Q: What does r²SCAN give for Fe$_2$Ga$_5$N$_7$ (071) (space group Imm2) (remark: may be polar)?
A: The specific surface energy is 2.2 J/m².

Task: estimate the r²SCAN result for D023-ZrGa$_3$ (112).
Answer: specific surface energy 1.2 J/m²

Task: estimate the r²SCAN result for Zr5Tl6C4 (space group P-3m1).
Answer: magnetic moment 0.0 Bohr magnetons per atom

Task: estimate the HSE result for LaTa$_3$O$_9$ (space group Pmma).
Answer: calculated band gap E$_g$ 3.8 eV
When LaTa3O9 (perovskite) is measured, the band gap is 3.87 eV.

Task: estimate the GW (G0W0@r2SCAN) result for Zn$_2$W$_3$O$_8$ (space group P6$_3$mc) (start: r²SCAN).
Answer: calculated band gap E$_g$ 3.2 eV

Task: estimate the r2SCAN+rVV10 result for Y2HgSe4 (space group Fd-3m).
Answer: V/N 29 Å³/atom

Task: estimate the HSE result for AgCuZnGeSe$_4$ (space group I$\bar{4}$).
Answer: calculated band gap E$_g$ 1.2 eV

Task: estimate the HSE06+D3 result for Li$_4$GaAl$_3$Te$_4$Se$_4$ (space group P1).
Answer: magnetic moment 0.0 Bohr magnetons per atom

Q: What does r²SCAN give for VS (vanadium monosulfide) (space group P2/m) (remark: the magnetic order is undecided)?
A: The maximum atomic magnetic moment μ$_{max}$ is 2.28 Bohr magnetons, the net magnetization is 0.00 T and the absolute value of the spin polarization at E$_F$ is 0.00 %.

Task: estimate the r2SCAN+rVV10 result for Y$_2$Te$_3$ (yttrium(III) telluride) (space group Ia$\bar{3}$).
Answer: K$_0$ 43 GPa

Task: estimate the r²SCAN result for Li$_{13}$Zn$_{11}$N$_{12}$ (032) (space group Pmm2).
Answer: specific surface energy 0.9 J/m²

Q: What does HSE give for Sr$_2$CaONH (space group Pnma)?
A: The calculated min. direct gap is 3.19 eV, the calculated electronic band gap E$_g$ with SOC included is 3.12 eV, the density ρ is 3.91 g/cm3 and the decomposition energy ΔE$_d$ (compound minus competing phases) is 74 meV/atom.